ScCrO2Br2 [Pmm2] by r2SCAN+U+rVV10 -> Br 4p PDOS per atom integrated over occupied states 5.3, centre of gravity of the occupied Br 4p states with respect to the top of the valence band -2.12 eV
La3O2F5 [Pnma] by r2SCAN meta-GGA -> La 5d PDOS per atom integrated over occupied states 1.0, centre of gravity of the occupied La 5d states with respect to the top of the valence band -2.52 eV, La 4f PDOS per atom integrated over occupied states 0.2, centre of gravity of the occupied La 4f states with respect to the top of the valence band -1.63 eV, O 2p PDOS per atom integrated over occupied states 4.7, centre of gravity of the occupied O 2p states with respect to the top of the valence band -0.74 eV
C11H12O7S [P21/m] by r2SCAN+rVV10 -> S 3p PDOS per atom integrated over occupied states 2.7, centre of gravity of the occupied S 3p states with respect to the top of the valence band -3.88 eV
SrYBO4 [P21/m] by r2SCAN meta-GGA -> Y 4d PDOS per atom integrated over occupied states 1.2, centre of gravity of the occupied Y 4d states with respect to the top of the valence band -2.54 eV, B 2p PDOS per atom integrated over occupied states 0.9, centre of gravity of the occupied B 2p states with respect to the top of the valence band -4.34 eV, O 2p PDOS per atom integrated over occupied states 5.0, centre of gravity of the occupied O 2p states with respect to the top of the valence band -2.14 eV
Ag2InSnSe4 [Pmn21] by r2SCAN+rVV10 -> Ag 4d PDOS per atom integrated over occupied states 9.8, band center ε_4d − EF of occupied Ag states -3.91 eV, In 5s PDOS per atom integrated over occupied states 1.1, band center ε_5s − EF of occupied In states -6.86 eV, In 5p PDOS per atom integrated over occupied states 1.6, Sn 5s PDOS per atom integrated over occupied states 1.6
full-Heusler Fe2TiGe [Fm-3m] by r2SCAN meta-GGA -> Ge 4p PDOS per atom integrated over occupied states 3.2, centre of gravity of the occupied Ge 4p states with respect to the top of the valence band -4.67 eV
RbNa(BF4)2 [R-3m] by r2SCAN meta-GGA -> Rb 4p PDOS per atom integrated over occupied states 6.0, centre of gravity of the occupied Rb 4p states with respect to the top of the valence band -5.84 eV, B 2p PDOS per atom integrated over occupied states 0.8, centre of gravity of the occupied B 2p states with respect to the top of the valence band -3.97 eV, F 2p PDOS per atom integrated over occupied states 5.6, centre of gravity of the occupied F 2p states with respect to the top of the valence band -1.76 eV
Y4Cu5As8 [Amm2] by r2SCAN meta-GGA -> Y 4d PDOS per atom integrated over occupied states 2.1, Cu 3d PDOS per atom integrated over occupied states 9.7, band center ε_3d − EF of occupied Cu states -3.37 eV, As 4s PDOS per atom integrated over occupied states 1.6, band center ε_4s − EF of occupied As states -11.39 eV, As 4p PDOS per atom integrated over occupied states 3.8